Computed values

With r2SCANh, we obtain for Si37C35 in P3m1 a net magnetization of 0.00 μ_B/atom.
Calculations on triclinic Bi2Sc3SbO12 in P-1, no. 2 with r2SCAN+rVV10 yield a net magnetization of 0.00 μ_B/atom.
With r²SCAN, we obtain for tetragonal CaGdTl2 in P4/mmm, no. 123 a net magnetization of 0.00 μ_B/atom.
Calculations on orthorhombic BaSiSeS2 in Pnma, no. 62 with r²SCAN yield a net magnetization of 0.00 μ_B/atom.
Calculations on rhombohedral WBSeS2 in R3m, no. 160 with HSE06+D3 yield a net magnetization of 0.00 μ_B/atom.
Calculations on trigonal Hf5Ta2C6O2 in P-3m1, no. 164 with r²SCAN yield a net magnetization of 0.00 μ_B/atom.
Calculations on hexagonal RbNa2LiSc4O8 in P63/mmc, no. 194 with HSE06 yield a net magnetization of 0.00 μ_B/atom.
With HSE06, we obtain for monoclinic Rb3GdSc2O6 in C2/m, no. 12 (remark: the magnetic order is undecided) a net magnetization of 0.58 μ_B/atom.
Calculations on monoclinic Ga5TiO9F in C2/m, no. 12 with rev-vdW-DF2 yield a net magnetization of 0.00 μ_B/atom.
With r2SCANh, we obtain for triclinic PbCu12Zn6Ge5S24 in P1, no. 1 a net magnetization of 0.00 μ_B/atom.
Calculations on K2ZnS2 in Ibam with r²SCAN yield a net magnetization of 0.00 μ_B/atom.
Calculations on orthorhombic Y2BiSbO7 in C2221, no. 20 with r²SCAN yield a net magnetization of 0.00 μ_B/atom.